the high-k/metal gate stack of TiN over 2.65 nm HfO$_{2}$ over 0.5 nm SiO$_{2}$ with 2 N incorporated in the oxygen plane and 4 Pt in the contact plane was studied in drift-diffusion with the PBEsol/HSE06 barrier, where its gate voltage at threshold equals 0.510 V and its channel sheet carrier density equals 2.73 10¹²/cm².